{"formula": "monoclinic Pt4Ni3Al2 intermetallic", "sg": "No. 12", "case": "Co replacing Pt (next to 4 Al, 4 Ni and 4 Pt), 1 of 16 replaced", "xc": "HSE06 hybrid DFT", "remark": "doubtful: it relaxed to a cell whose proportions differ from the given one's by over 8%", "density of states within about 0.4 eV of the Fermi level [states/eV per atom]": 0.253, "spin polarisation near the Fermi level [%]": -13.14, "net spin moment of the cell [μB]": 14.37, "largest spin moment on one atom [μB]": 1.870}
{"formula": "D019 MoIr3", "case": "Pd replacing Ir, 1 of 18 replaced", "xc": "DFT (PBEsol)", "density of states within about 0.4 eV of the Fermi level [states/eV per atom]": 0.657}
{"formula": "rhombohedral Ni2GaGeO6", "sg": "No. 146", "xc": "HSE06 hybrid DFT", "density of states within about 0.4 eV of the Fermi level [states/eV per atom]": 0.162, "spin polarisation near the Fermi level [%]": 100, "largest spin moment on one atom [μB]": 1.525}
{"formula": "trigonal Sr2In intermetallic", "sg": "No. 157", "case": "Mg replacing In (6-fold site), 1 of 9 replaced", "xc": "vdW-DF2", "density of states within about 0.4 eV of the Fermi level [states/eV per atom]": 0.968}
{"formula": "monoclinic TiAl6 intermetallic", "sg": "No. 12", "xc": "vdW-DF3-opt2", "density of states within about 0.4 eV of the Fermi level [states/eV per atom]": 0.646}
{"formula": "cubic iron germanide (Fe13Ge3)", "sg": "No. 221", "case": "W replacing Fe (site 2 of 4), 1 of 26 replaced", "xc": "BEEF-vdW", "density of states within about 0.4 eV of the Fermi level [states/eV per atom]": 0.862, "spin polarisation near the Fermi level [%]": -28.53, "net spin moment of the cell [μB]": 51.39, "largest spin moment on one atom [μB]": 2.631}
{"formula": "tetragonal hafnium nickel phosphide (HfNi4P2)", "sg": "No. 136", "case": "neutral missing P atom, 28 atoms per supercell", "xc": "HSE06 hybrid DFT", "density of states within about 0.4 eV of the Fermi level [states/eV per atom]": 0.471}
{"formula": "γ-trititanium pentoxide", "case": "B replacing O (site 1 of 3), 1 of 20 replaced", "xc": "BEEF-vdW", "density of states within about 0.4 eV of the Fermi level [states/eV per atom]": 0.563}